First-principles data

1. lanthanum hexaboride in Pm3̄m, at the lattice parameters of CaB₆: DFT (PBE) (remark: without LO-TO splitting) highest zone-center phonon frequency 1265 cm⁻¹ [experiment: unstrained LaB6 (Pm-3m): highest zone-centre phonon = 1262 cm⁻¹ (single crystal, A1g mode, highest of the Raman-active modes, Raman scattering)]
2. TaWMoP₃ in P3m1: PET-OMAD-S (machine-learned potential) (remark: without LO-TO splitting) highest zone-center phonon frequency 432 cm⁻¹
3. LiAg₂Sb in Fm3̄m: MACE-MPA-0 (machine-learned potential) (remark: without LO-TO splitting) highest zone-center phonon frequency 239 cm⁻¹
4. hexagonal close-packed metallic rhodium: DFT (PBEsol) (remark: without LO-TO splitting) highest zone-center phonon frequency 253 cm⁻¹
5. AlMo in Cmmm, at the lattice parameters of TiMo: MACE-MPA-0 (machine-learned potential) (remark: without LO-TO splitting) highest zone-center phonon frequency 273 cm⁻¹
6. bismuth tellurium chloride in P6₃mc, ε_[0001] = +0.75%, uniaxial: r2SCAN+D3(BJ) (remark: without LO-TO splitting) highest zone-center phonon frequency 196 cm⁻¹
7. Ca2ZrTiO6 in Amm2: MACE-MPA-0 (machine-learned potential) (remark: without LO-TO splitting) highest zone-center phonon frequency 787 cm⁻¹
8. ZrNb₃Si₄ in Pmm2: PET-OMat-S (machine-learned potential) (remark: without LO-TO splitting) highest zone-center phonon frequency 387 cm⁻¹